First-principles data

Within DFT-PBEsol, HgPbSe2 (P4/mmm) is found to have a compression modulus of 59 GPa.